DFT results

Crystal; Symmetry; Method; Directionally averaged hole effective mass (harmonic mean) [m₀]
BaSrSnTiO6; Pmmm; GGA-PBE; 1.101